Relaxed structures from a DFT study of these cases:
- C on O's site with added H near the interface of amorphous HfO2 on amorphous InGaZn4O7
- C on O's site near the interface of amorphous HfO2 on amorphous InGaZn4O7

They can include metastable forms and reference structures, such as a clean host or a free molecule. Learned potentials proposed many of the starting structures, and made any amorphous part.

A periodic cell (CGa11Hf40In11O156Zn44, charge -1, net moment 1 μB), relaxed in r2SCAN:
263
Lattice="11 0 0 0 11 0 0 0 26.5684" pbc="T T T"
O 4.377 8.594 0.122
O 10.942 7.089 0.549
O 2.951 6.442 0.646
In 1.474 2.486 0.858
O 6.756 8.939 0.905
O 9.715 9.464 0.88
Zn 7.349 7.09 1.121
Zn 0.145 10.765 1.064
O 6.185 5.532 1.302
Zn 5.897 1.772 1.431
Zn 2.858 8.333 1.45
O 1.868 9.94 1.433
O 1.281 4.454 1.467
O 5.168 10.958 1.501
In 7.978 10.475 1.585
O 10.867 1.546 2.018
Zn 4.432 5.978 1.957
Zn 3.325 0.029 2.144
Zn 10.177 7.894 2.195
O 7.793 1.414 2.287
O 2.641 1.828 2.468
O 5.39 3.245 2.536
Zn 5.517 9.112 2.514
O 8.903 4.085 2.675
Zn 6.931 4.344 2.688
Ga 9.299 2.317 2.772
O 8.43 7.222 2.78
O 4.219 7.762 2.862
Zn 1.469 5.138 3.223
O 3.462 5.373 3.579
O 0.116 6.475 3.645
O 7.035 9.915 3.558
Zn 0.995 1.803 3.742
In 3.746 3.184 3.732
O 10.277 9.12 3.932
O 4.023 10.51 3.98
In 9.064 5.667 4.123
Zn 5.808 0.213 4.378
O 1.716 3.501 4.415
O 9.951 1.81 4.494
Zn 8.206 8.665 4.454
O 7.093 4.883 4.605
Ga 3.621 6.978 4.602
O 2.198 8.302 4.614
Zn 10.178 10.883 4.741
Ga 0.405 7.897 4.797
O 1.319 0.263 5.021
O 5.079 2.044 4.986
Ga 2.758 9.997 5.145
Zn 6.402 3.357 5.467
O 8.328 7.163 5.666
O 5.063 7.359 5.687
Zn 1.065 4.568 5.929
O 10.083 4.867 5.863
O 8.769 10.352 6.002
Zn 9.589 2.97 6.095
Zn 6.544 6.134 6.096
O 2.409 6.021 6.199
O 5.969 10.833 6.388
O 0.123 7.832 6.615
O 7.769 2.392 6.722
Zn 5.362 8.962 6.722
Ga 1.174 1.062 6.753
Zn 4.738 1.381 6.756
Ga 7.646 0.482 6.933
O 0.437 2.76 6.933
O 5.353 4.482 6.868
O 3.294 9.465 6.899
In 9.5 6.481 7.323
Zn 9.959 9.494 7.315
O 2.945 1.183 7.382
Zn 3.685 5.239 7.447
Zn 2.028 7.715 7.404
O 7.637 5.518 7.942
C 0.356 10.705 7.933
O 6.327 8.323 8.331
In 6.624 3.656 8.405
O 5.266 2.038 8.525
Ga 2.858 10.609 8.46
O 1.268 9.595 8.632
Zn 0.625 3.782 8.672
O 10.682 5.469 8.733
O 7.739 0.26 8.752
O 3.326 7.032 8.831
O 9.329 8.306 8.79
O 2.59 4.172 8.861
Zn 3.367 2.427 9.25
Zn 4.635 8.347 9.43
Ga 0.275 0.894 9.47
In 6.777 6.469 9.593
O 4.269 10.267 9.63
Zn 5.795 0.635 9.71
O 10.637 2.56 9.83
In 7.648 9.352 9.823
O 2.14 0.892 9.903
O 5.318 4.96 10.005
In 10.831 9.01 10.302
Zn 8.373 1.393 10.409
O 7.396 3.151 10.41
In 3.246 5.573 10.41
Ga 10.321 5.924 10.449
O 10.143 10.965 10.589
O 6.049 8.014 10.848
O 8.461 6.126 10.884
O 0.591 7.189 10.913
O 6.967 0.035 11.136
O 4.157 2.155 11.079
Zn 5.607 3.451 11.361
In 3.341 0.03 11.547
O 8.906 8.888 11.524
Zn 8.454 4.274 11.651
O 10.457 4.58 11.733
Zn 10.774 2.625 11.781
O 1.6 9.817 11.896
O 2.292 4.63 12.069
O 3.709 6.923 12.096
Zn 2.047 7.976 12.129
Zn 9.311 10.662 12.323
O 9.069 1.672 12.351
Zn 2.764 2.708 12.382
Zn 8.298 7.377 12.538
Ga 5.167 7.984 12.561
O 4.734 9.78 12.595
O 1.04 1.847 12.981
Zn 6.384 10.832 12.972
Zn 0.596 5.432 13.094
O 5.155 4.055 13.183
O 6.542 7.066 13.424
O 3.715 0.966 13.484
O 8.189 4.155 13.586
Zn 3.502 5.167 13.59
O 1.366 7.145 13.74
Zn 1.036 10.882 13.654
O 6.543 1.652 13.836
Ga 8.268 2.324 13.911
O 9.537 6.686 13.891
O 10.201 10 13.904
Zn 6.485 5.13 13.985
Zn 10.729 8.146 14.324
O 7.161 9.624 14.311
O 2.952 3.248 14.388
Zn 4.074 10.29 14.607
Hf 4.798 2.27 14.69
O 10.935 4.287 14.654
O 4.513 8.243 14.731
O 2.168 9.755 14.865
Hf 1.144 2.709 14.985
O 9.316 1.557 15.222
Hf 9.272 5.278 15.34
O 3.096 5.789 15.426
Hf 2.567 7.745 15.389
Hf 8.744 10.35 15.402
Hf 6.508 7.877 15.531
O 0.976 0.881 15.615
O 7.258 5.925 15.626
O 4.752 0.718 16.038
O 5.094 3.797 16.052
O 0.636 7.952 16.143
O 8.468 8.367 16.129
O 8.182 3.78 16.242
O 7.527 0.484 16.566
O 10.249 10.014 16.651
O 1.845 3.329 16.815
Hf 1.308 10.291 16.862
O 5.359 6.578 17.019
O 5.869 9.117 17.023
Hf 3.384 4.667 17.112
O 9.803 6.034 17.129
Hf 8.726 2.091 17.244
O 2.895 8.783 17.167
Hf 6.59 4.734 17.384
Hf 10.107 8.035 17.476
Hf 5.83 0.087 17.674
O 1.942 0.701 18.093
O 10.246 3.526 18.068
Hf 4.451 7.934 18.187
O 10.144 1.041 18.312
O 7.228 2.878 18.345
O 2.958 6.241 18.33
Hf 0.904 2.31 18.516
O 4.872 4.286 18.508
O 0.356 9.374 18.647
O 7.673 5.831 18.753
O 8.752 8.665 18.926
O 7.476 0.291 19.025
O 4.701 9.89 18.969
O 5.074 1.497 19.214
O 2.296 3.801 19.236
Hf 9.561 5.122 19.189
O 0.251 6.819 19.307
Hf 9.34 10.609 19.575
O 5.611 7.424 19.83
Hf 4.173 3.233 20.086
Hf 1.82 5.668 20.094
Hf 7.194 1.992 20.333
Hf 7.644 7.68 20.291
O 8.64 3.638 20.385
Hf 1.059 8.778 20.391
O 0.619 1.992 20.518
O 2.726 7.565 20.636
O 2.379 10.314 20.583
Hf 4.34 10.971 20.567
O 10.932 4.665 20.741
O 8.97 1.121 20.856
O 8.963 6.399 20.945
O 5.879 3.417 21.113
O 10.858 10.34 21.057
O 3.32 1.671 21.194
O 3.557 4.998 21.199
O 8.33 9.511 21.288
O 6.145 0.514 21.437
Hf 10.004 2.74 21.57
Hf 4.674 7.361 21.671
Hf 1.567 0.722 21.855
O 4.695 9.432 21.889
O 10.939 7.972 22.06
O 6.694 7.969 22.157
O 1.386 5.92 22.316
Hf 10.195 5.889 22.482
O 5.73 5.87 22.638
O 7.829 2.525 22.665
Hf 6.581 10.024 22.713
O 1.707 3.219 22.947
Hf 9.874 9.855 22.857
O 10.82 1.142 22.951
Hf 6.523 4.057 22.983
O 1.608 9.708 23.017
Hf 2.926 4.648 23.141
O 10.281 3.933 23.206
O 8.257 5.473 23.442
O 3.557 7.278 23.365
Hf 1.526 7.693 23.461
O 4.603 3.464 23.629
O 8.27 10.877 23.555
O 2.347 0.971 23.795
O 8.824 8.251 23.781
Hf 7.093 7.065 24.099
O 5.712 0.577 24.227
Hf 0.519 2.446 24.501
O 10.94 6.706 24.47
O 6.046 8.874 24.498
Hf 7.737 1.488 24.659
O 10.756 9.665 24.75
O 2.439 5.655 24.848
Hf 4.05 1.862 24.853
Zn 9.123 4.128 24.903
O 7.172 3.562 24.976
Hf 1.826 10.407 25.023
O 9.526 2.079 25.109
O 5.585 6.089 25.246
O 2.121 8.382 25.287
Hf 3.896 7.136 25.471
O 2.384 2.898 25.586
O 10.966 4.093 25.732
Hf 9.839 8.08 25.651
O 3.653 0.006 25.763
O 8.177 6.983 25.908
O 0.8 0.867 26.049
Hf 5.55 10.161 26.066
O 7.289 0.349 26.303
Zn 5.903 4.377 26.278
O 5.11 2.573 26.365
Hf 1.085 5.618 26.408

A periodic cell (CGa11Hf40In11O156Zn44), relaxed in r2SCAN:
263
Lattice="11 0 0 0 11 0 0 0 26.5684" pbc="T T T"
O 4.387 8.59 0.087
O 2.971 6.42 0.622
O 10.987 7.056 0.557
In 1.496 2.457 0.848
O 6.787 8.909 0.866
O 9.745 9.414 0.939
Zn 0.166 10.732 1.03
Zn 7.341 7.048 1.072
O 6.186 5.491 1.312
Zn 2.827 8.315 1.334
Zn 5.913 1.754 1.389
O 1.34 4.427 1.465
In 8.002 10.455 1.538
O 5.194 10.938 1.474
O 1.84 9.892 1.557
Zn 4.412 5.92 1.916
O 10.895 1.502 2.008
Zn 3.349 10.995 2.095
Zn 10.248 7.848 2.204
O 7.791 1.371 2.307
Zn 5.535 9.129 2.429
O 2.644 1.774 2.476
O 5.398 3.192 2.561
O 8.925 4.02 2.63
Ga 9.325 2.253 2.74
Zn 6.949 4.284 2.654
O 8.483 7.124 2.732
O 4.248 7.763 2.758
Zn 1.515 5.094 3.232
O 7.108 9.848 3.536
O 3.485 5.393 3.639
In 3.756 3.126 3.736
O 0.155 6.416 3.675
Zn 1.019 1.711 3.759
O 4.074 10.436 3.909
O 10.3 9.026 4.045
In 9.095 5.564 4.082
Zn 5.862 0.152 4.349
Zn 8.188 8.453 4.261
O 1.736 3.431 4.402
Ga 3.764 7.094 4.446
O 9.984 1.735 4.458
O 7.123 4.776 4.583
O 2.26 8.241 4.773
Zn 10.239 10.815 4.753
Ga 0.465 7.794 4.867
O 5.062 1.945 4.994
Ga 2.814 10.002 5.119
O 1.354 0.235 5.188
Zn 6.415 3.24 5.429
O 8.296 7.091 5.623
O 5.129 7.367 5.616
O 10.018 4.742 5.838
Zn 0.977 4.35 5.947
Zn 6.507 6.049 6
Zn 9.599 2.83 6.075
O 6.242 10.799 6.311
O 9.266 10.643 6.409
O 2.201 5.71 6.491
O 7.805 2.399 6.733
O 0.037 7.609 6.651
Zn 5.51 8.959 6.666
Zn 4.776 1.2 6.759
O 5.373 4.427 6.784
O 3.687 9.808 6.751
Ga 7.778 0.522 7.046
Ga 1.188 1.019 6.96
O 0.39 2.695 7.015
Zn 3.622 4.785 7.308
In 9.419 6.289 7.278
Zn 9.871 9.16 7.381
O 2.991 1.418 7.568
O 7.597 5.479 7.93
Zn 1.559 6.97 7.855
Ga 3.032 10.58 8.303
O 5.429 1.982 8.403
In 6.639 3.648 8.381
O 6.185 8.304 8.372
C 1.122 10.691 8.438
O 0.448 9.449 8.509
O 10.845 5.508 8.711
Zn 0.668 3.681 8.78
O 9.049 8.107 8.82
O 7.811 0.27 8.858
O 2.643 4.107 8.944
O 3.01 7.192 9.153
Zn 3.546 2.399 9.337
Zn 4.508 8.367 9.489
In 6.807 6.516 9.572
O 4.305 10.347 9.627
Ga 0.631 0.866 9.917
Zn 5.987 0.895 9.93
O 10.616 2.465 9.902
In 7.455 9.379 9.885
O 5.362 4.972 9.956
Zn 8.711 1.517 10.249
O 7.486 3.155 10.327
In 3.312 5.534 10.444
Ga 10.299 5.883 10.434
In 10.553 8.942 10.36
O 2.147 1.592 10.72
O 10.195 10.974 10.681
O 8.448 6.059 10.868
O 5.975 7.995 10.871
O 4.662 1.961 10.958
O 0.466 7.203 10.951
O 7.132 0.019 11.279
Zn 5.724 3.51 11.385
In 3.491 0.079 11.525
O 8.775 8.853 11.527
Zn 8.467 4.219 11.688
O 10.486 4.586 11.747
O 1.706 9.896 11.805
Zn 10.81 2.662 11.931
Zn 2.055 8.016 11.944
O 2.318 4.582 12.048
O 3.701 6.932 12.119
O 9.054 1.814 12.331
Zn 9.05 10.73 12.279
Zn 2.601 2.642 12.426
Zn 8.245 7.312 12.54
Ga 5.128 8.018 12.638
O 4.779 9.839 12.615
O 5.152 4.101 13.137
Zn 0.493 5.608 13.119
Zn 6.378 10.891 13.066
O 0.89 1.829 13.308
O 3.704 1.097 13.42
Zn 3.478 5.201 13.543
O 6.508 7.076 13.466
Zn 0.977 10.839 13.461
O 8.168 4.217 13.617
O 1.346 7.337 13.619
O 9.566 6.699 13.838
O 10.134 10.066 13.797
O 6.546 1.709 13.854
Ga 8.27 2.381 13.928
Zn 6.435 5.126 14.103
Zn 10.671 8.23 14.298
O 2.945 3.315 14.437
O 7.187 9.651 14.351
Zn 4.021 10.41 14.629
Hf 4.798 2.357 14.668
O 10.965 4.419 14.7
O 4.49 8.384 14.702
O 2.045 10.041 14.951
Hf 1.137 2.867 15.134
O 9.294 1.556 15.208
O 3.104 5.959 15.318
Hf 2.507 7.884 15.292
Hf 9.269 5.363 15.384
Hf 8.793 10.381 15.418
Hf 6.538 7.944 15.536
O 7.281 5.992 15.68
O 5.205 3.934 15.94
O 4.758 0.792 16.013
O 0.61 7.793 16.053
O 8.518 8.383 16.126
O 8.239 3.817 16.239
O 0.795 1.357 16.326
O 7.583 0.465 16.63
O 10.38 9.998 16.557
O 1.97 3.605 16.896
Hf 3.509 4.906 17.025
O 5.279 6.578 16.986
O 5.883 9.137 17.029
Hf 1.369 10.447 17.007
O 2.883 8.845 17.099
Hf 8.808 2.112 17.234
O 9.785 6.051 17.193
Hf 6.633 4.719 17.4
Hf 10.194 8.049 17.474
Hf 5.841 0.125 17.682
O 10.266 3.518 18.08
Hf 4.429 7.981 18.16
O 2.144 0.702 18.331
O 7.255 2.851 18.307
O 10.114 0.986 18.36
Hf 0.985 2.318 18.409
O 2.977 6.306 18.379
O 4.88 4.272 18.451
O 0.481 9.353 18.6
O 7.65 5.845 18.771
O 8.812 8.66 18.927
O 4.666 9.927 18.934
O 7.401 0.241 19.091
O 5.093 1.52 19.216
Hf 9.558 5.128 19.2
O 0.259 6.829 19.313
O 2.243 3.777 19.377
Hf 9.278 10.621 19.616
O 5.589 7.447 19.799
Hf 4.151 3.239 20.049
Hf 1.801 5.654 20.127
Hf 7.159 1.992 20.336
Hf 7.638 7.67 20.252
O 8.624 3.63 20.372
Hf 1.048 8.769 20.411
O 0.575 1.98 20.472
Hf 4.323 10.976 20.561
O 2.682 7.559 20.726
O 2.38 10.288 20.663
O 10.899 4.683 20.759
O 8.922 1.122 20.891
O 8.945 6.395 20.94
O 10.824 10.314 21.042
O 5.86 3.431 21.102
O 3.322 1.683 21.176
O 3.586 5.032 21.211
O 8.299 9.498 21.298
O 6.111 0.527 21.465
Hf 10.002 2.731 21.541
Hf 4.67 7.32 21.652
Hf 1.55 0.768 21.809
O 4.718 9.405 21.843
O 6.701 7.92 22.132
O 10.93 7.919 22.058
O 1.384 5.865 22.331
Hf 10.171 5.875 22.481
O 7.8 2.506 22.674
O 5.717 5.857 22.679
Hf 6.596 9.985 22.661
O 10.814 1.125 22.949
O 1.692 3.158 22.906
Hf 9.904 9.823 22.877
Hf 6.5 4.035 22.979
O 1.479 9.675 23.024
Hf 2.913 4.59 23.121
O 10.278 3.903 23.209
O 8.253 5.44 23.433
O 3.581 7.323 23.371
Hf 1.544 7.651 23.439
O 4.593 3.431 23.628
O 8.272 10.835 23.554
O 2.379 0.923 23.758
O 8.856 8.198 23.773
Hf 7.104 7.043 24.078
O 5.697 0.568 24.256
Hf 0.489 2.439 24.488
O 10.969 6.68 24.484
O 6.071 8.861 24.471
Hf 7.742 1.466 24.62
Hf 4.035 1.829 24.846
O 2.466 5.64 24.819
O 10.709 9.681 24.814
Zn 9.103 4.111 24.902
O 7.156 3.536 24.98
Hf 1.801 10.39 24.978
O 9.518 2.06 25.119
O 5.609 6.087 25.272
O 2.111 8.373 25.28
Hf 3.921 7.124 25.435
O 2.356 2.894 25.551
O 10.948 4.08 25.742
Hf 9.863 8.035 25.65
O 3.627 10.985 25.78
O 8.204 6.936 25.897
O 0.813 0.847 26.048
Hf 5.554 10.158 26.016
O 7.286 0.353 26.299
Zn 5.888 4.353 26.258
O 5.055 2.576 26.386
Hf 1.105 5.58 26.381

A periodic cell (CGa11Hf40In11O156Zn44), relaxed in r2SCAN:
263
Lattice="11 0 0 0 11 0 0 0 26.5684" pbc="T T T"
O 4.374 8.583 0.125
O 2.944 6.439 0.643
O 10.945 7.091 0.558
In 1.484 2.489 0.846
O 6.752 8.93 0.913
O 9.71 9.464 0.899
Zn 7.344 7.082 1.122
Zn 0.142 10.765 1.057
O 6.181 5.524 1.313
Zn 5.902 1.761 1.428
Zn 2.845 8.328 1.438
O 1.281 4.45 1.462
O 1.855 9.933 1.454
O 5.169 10.948 1.512
In 7.968 10.47 1.589
O 10.873 1.548 2.02
Zn 4.426 5.985 1.951
Zn 3.323 0.021 2.134
Zn 10.171 7.894 2.196
O 7.8 1.406 2.295
O 2.646 1.825 2.456
Zn 5.508 9.104 2.511
O 5.411 3.22 2.562
O 8.905 4.08 2.683
Zn 6.935 4.339 2.69
Ga 9.304 2.312 2.768
O 8.428 7.216 2.79
O 4.205 7.76 2.869
Zn 1.474 5.132 3.215
O 3.466 5.363 3.574
O 7.024 9.906 3.566
Zn 1 1.792 3.728
In 3.748 3.175 3.72
O 0.118 6.464 3.656
O 10.268 9.114 3.947
O 4.009 10.518 3.983
In 9.065 5.661 4.124
Zn 5.793 0.189 4.394
O 1.721 3.487 4.409
Zn 8.197 8.656 4.449
O 9.949 1.808 4.497
O 7.095 4.877 4.616
Ga 3.61 6.97 4.6
O 2.191 8.302 4.63
Zn 10.168 10.884 4.737
Ga 0.401 7.892 4.799
O 1.313 0.266 5.023
O 5.07 2.039 5
Ga 2.749 10 5.145
Zn 6.388 3.355 5.464
O 8.317 7.161 5.673
O 5.039 7.348 5.708
Zn 1.059 4.558 5.913
O 10.073 4.859 5.865
O 8.759 10.368 6.003
Zn 9.581 2.962 6.093
Zn 6.534 6.136 6.086
O 2.391 6.009 6.164
O 5.949 10.816 6.406
O 0.112 7.835 6.619
O 7.756 2.393 6.729
Ga 1.171 1.064 6.751
Zn 4.729 1.373 6.763
Zn 5.307 8.936 6.797
Ga 7.624 0.481 6.934
O 0.437 2.764 6.931
O 5.345 4.485 6.873
O 3.275 9.476 6.903
In 9.492 6.478 7.315
Zn 9.947 9.504 7.307
O 2.94 1.184 7.39
Zn 3.703 5.317 7.438
Zn 2.022 7.715 7.384
C 0.347 10.71 7.934
O 7.629 5.522 7.951
In 6.603 3.677 8.416
O 6.243 8.316 8.401
O 5.26 2.047 8.529
Ga 2.856 10.607 8.472
O 1.259 9.602 8.638
Zn 0.631 3.8 8.662
O 10.683 5.483 8.717
O 3.352 6.992 8.725
O 7.711 0.26 8.751
O 9.283 8.317 8.771
O 2.587 4.189 8.877
Zn 3.356 2.441 9.241
Ga 0.276 0.915 9.465
In 6.792 6.508 9.592
Zn 4.569 8.301 9.647
Zn 5.784 0.632 9.7
O 4.256 10.259 9.656
O 10.647 2.583 9.822
In 7.633 9.377 9.846
O 2.14 0.907 9.894
O 5.339 4.994 10.018
In 10.785 9.04 10.261
Zn 8.365 1.394 10.425
O 7.397 3.162 10.404
In 3.255 5.604 10.382
Ga 10.335 5.949 10.434
O 10.108 0.003 10.562
O 8.485 6.123 10.866
O 0.586 7.237 10.856
O 6.224 8.055 10.922
O 6.958 0.073 11.137
O 4.138 2.203 11.074
Zn 5.608 3.469 11.364
O 8.947 8.917 11.524
In 3.342 0.067 11.556
Zn 8.49 4.282 11.632
O 3.735 7.361 11.553
O 10.519 4.606 11.71
Zn 10.772 2.639 11.772
O 1.568 9.919 11.914
O 2.43 4.752 12.141
Zn 2.006 8.064 12.067
Zn 9.376 10.682 12.339
O 9.08 1.685 12.358
Zn 2.767 2.745 12.392
Zn 8.281 7.401 12.507
Ga 5.173 8.038 12.577
O 4.771 9.848 12.61
O 1.049 1.898 12.971
Zn 6.432 10.855 12.986
Zn 0.632 5.452 13.088
O 5.164 4.043 13.203
O 6.536 7.046 13.403
O 3.718 1.001 13.475
O 8.207 4.157 13.554
O 1.432 7.164 13.672
Zn 1.052 10.9 13.672
Zn 3.514 5.02 13.79
O 6.566 1.658 13.866
Ga 8.29 2.333 13.93
O 9.545 6.694 13.854
O 10.218 9.998 13.925
Zn 6.508 5.128 13.962
Zn 10.747 8.134 14.295
O 7.19 9.609 14.304
O 2.933 3.21 14.424
O 10.947 4.305 14.627
O 4.512 8.167 14.608
Zn 4.081 10.297 14.578
Hf 4.809 2.249 14.712
O 2.202 9.751 14.859
Hf 1.106 2.694 15.001
O 9.358 1.566 15.226
Hf 9.275 5.283 15.31
Hf 2.578 7.737 15.36
Hf 8.769 10.318 15.429
O 3.053 5.772 15.5
Hf 6.531 7.865 15.514
O 0.983 0.849 15.592
O 7.262 5.916 15.607
O 4.756 0.691 16.027
O 5.057 3.791 16.067
O 0.641 7.917 16.093
O 8.477 8.348 16.136
O 8.178 3.769 16.206
O 7.55 0.472 16.568
O 10.274 9.983 16.686
O 1.813 3.307 16.823
Hf 1.336 10.268 16.859
O 5.374 6.58 17.002
O 5.852 9.116 16.979
O 9.799 6.009 17.096
O 2.925 8.758 17.127
Hf 8.739 2.098 17.235
Hf 3.352 4.643 17.19
Hf 6.591 4.729 17.369
Hf 10.157 7.987 17.494
Hf 5.837 0.074 17.67
O 1.938 0.688 18.087
O 10.238 3.508 18.063
Hf 4.465 7.921 18.176
O 10.14 1.022 18.318
O 7.23 2.869 18.328
O 2.972 6.251 18.379
Hf 0.89 2.289 18.524
O 4.884 4.289 18.525
O 0.473 9.278 18.625
O 7.677 5.823 18.733
O 8.796 8.646 18.935
O 7.456 0.269 19.034
O 4.706 9.883 18.963
O 5.078 1.496 19.209
O 2.304 3.811 19.21
Hf 9.564 5.116 19.181
O 0.199 6.723 19.246
Hf 9.31 10.606 19.585
O 5.611 7.417 19.831
Hf 4.178 3.236 20.102
Hf 1.792 5.661 20.117
Hf 7.187 1.995 20.324
Hf 7.649 7.674 20.291
O 8.632 3.627 20.384
Hf 1.087 8.821 20.427
O 0.61 1.998 20.522
O 2.389 10.341 20.608
Hf 4.354 10.976 20.565
O 2.691 7.55 20.695
O 10.917 4.651 20.76
O 8.953 1.119 20.859
O 8.944 6.381 20.952
O 10.844 10.347 21.043
O 5.883 3.415 21.121
O 3.331 1.68 21.191
O 3.534 4.965 21.222
O 8.321 9.507 21.288
O 6.146 0.52 21.447
Hf 9.986 2.74 21.581
Hf 4.678 7.351 21.68
Hf 1.571 0.759 21.87
O 4.706 9.426 21.877
O 10.938 7.947 22.048
O 6.699 7.958 22.161
O 1.374 5.883 22.336
Hf 10.176 5.884 22.494
O 5.73 5.863 22.647
O 7.835 2.526 22.68
Hf 6.59 10.014 22.707
O 1.678 3.151 22.917
Hf 9.894 9.848 22.866
O 10.812 1.125 22.966
Hf 6.515 4.049 22.996
O 1.547 9.696 23.006
O 10.272 3.924 23.223
Hf 2.89 4.591 23.151
O 3.567 7.299 23.375
O 8.252 5.462 23.46
Hf 1.532 7.67 23.45
O 4.592 3.448 23.631
O 8.275 10.864 23.559
O 2.383 0.934 23.79
O 8.838 8.236 23.779
Hf 7.095 7.062 24.105
O 5.708 0.576 24.24
Hf 0.489 2.442 24.514
O 10.945 6.704 24.481
O 6.054 8.875 24.499
Hf 7.735 1.475 24.659
O 2.436 5.652 24.838
O 10.74 9.681 24.777
Hf 4.054 1.844 24.862
Zn 9.105 4.124 24.919
O 7.156 3.546 24.989
Hf 1.818 10.398 25.017
O 9.515 2.071 25.135
O 5.588 6.085 25.256
O 2.116 8.379 25.279
Hf 3.896 7.127 25.466
O 2.368 2.905 25.553
O 10.952 4.094 25.742
Hf 9.841 8.078 25.656
O 3.645 10.997 25.785
O 8.177 6.986 25.916
O 0.807 0.867 26.053
Hf 5.545 10.152 26.069
O 7.277 0.348 26.313
Zn 5.889 4.371 26.284
O 5.08 2.578 26.389
Hf 1.078 5.62 26.401
